Simulation summary

Crystal; Space group; Theory; Remark; Formation energy from the elements [eV per atom]
orthorhombic Co₅Ni₃Ge₄; Pmm2; vdW-DF; doubtful: it includes the strain energy of another functional's geometry; 0.08